{"formula": "Cs2PbGeI6", "sg": "P4/mmm", "xc": "AM05", "average electron effective mass [m₀]": 0.17}
{"formula": "Pb2HfNbO6", "sg": "P4/mmm", "case": "P4/mmm order with 67% unlike pairs", "xc": "optB88-vdW", "remark": "doubtful: it includes the strain energy of another functional's geometry", "relative energy vs. Fm-3m ordering [meV per atom]": -1.856}
{"formula": "hcp Co", "sg": "P63/mmc", "xc": "DFT (LDA)", "transverse elastic wave velocity in the polycrystal [km/s]": 3.626, "Debye temperature derived from elastic moduli [K]": 557.2, "observed": "transverse speed of sound 3.04 km/s, Debye temperature 440 K (calorimetric, Debye fit near T/theta = 0.3)"}
{"formula": "CrS2 (chromium disulfide)", "case": "isolated sheet", "xc": "DFT-PBE", "work function [eV]": 5.9}
{"formula": "TiNbSi4", "sg": "Amm2", "xc": "DFT-r2SCAN", "ρ [g/cm³]": 4.823, "average nearest-neighbor distance [Å]": 2.505, "lattice constant a [Å]": 3.583, "unit-cell edge length b [Å]": 3.535, "cell length c [Å]": 13.76, "mean bond length between the Nb site and its 10 nearest neighbours [Å]": 2.711}
{"formula": "HgSiCSe", "case": "isolated sheet, +6% equibiaxial in-plane strain", "xc": "DFT-PBE", "remark": "doubtful", "work function [eV]": 4.4}
{"formula": "Pb2Pd", "sg": "I4/mmm", "xc": "vdW-DF-C09", "incompressibility [GPa]": 62}
{"formula": "c-sodium tetrathioantimonate", "case": "strained +6.75% in shear between [001] and [110]", "xc": "DFT-PBEsol", "remark": "without LO-TO splitting", "highest optical phonon frequency at Γ [cm-1]": 380}
{"formula": "jadeite (NaAlSi2O6)", "sg": "C2/c", "case": "under biaxial strain of -1.5% in the (001) plane", "xc": "DFT-r2SCAN", "theoretical minimum vertical band gap [eV]": 6.569}
{"formula": "ordered Sn0.5Ge0.25Si0.25", "sg": "C222", "xc": "PET-MAD-S 1.6 (machine-learned potential)", "heat of formation [eV/atom]": 0.4}
{"formula": "Ge2N2O", "sg": "Cmc2_1", "case": "+1.2% uniaxial strain parallel to [001]", "xc": "DFT-PBE", "longest Ge bond length in the first coordination shell [Å]": 1.854, "mean strain normal to the load axis [%]": -0.135}
{"formula": "ordered Sn0.2Ge0.8Se0.2Te0.8", "sg": "Cm", "case": "under biaxial strain of -3% in the (100) plane", "xc": "SCAN", "remark": "doubtful: the gap is so narrow that the bands may be inverted", "average electron effective mass [m₀]": 0.18}
{"formula": "In3Ga2AlSb6", "sg": "C2", "xc": "r2SCAN+D3(BJ)", "heat of formation [eV/atom]": -0.2}
{"formula": "LaRuSi", "sg": "P4/nmm", "xc": "DFT-r2SCAN", "DOS near EF (about ±0.2 eV) [states/eV per atom]": 0.701}
{"formula": "Co2FeCd", "sg": "Fm-3m", "case": "lattice fixed to that of Co2FeAl", "xc": "DFT-PBE", "theoretical Eg [eV]": 0.0}
{"formula": "Sc2AlN3", "sg": "I-4m2", "xc": "DFT-PBEsol", "directional harmonic mean hole mass ⟨1/mh*⟩⁻¹ [m₀]": 4.279}